According to WC, trigonal Li2AgHF2 in P-3m1, #164 (-1.5% biaxial strain in the (0001) plane) has a volume per atom of 9.9 A^3/atom.